{"formula": "TaNbW₂S₇O", "sg": "Cm", "xc": "r²SCAN", "remark": "doubtful: the cell and its end members may not have kept one structure", "formation energy referenced to the Cmm2 phases of TaNbW₂O₈ and TaNbW₂S₈ [meV per atom]": 49.42}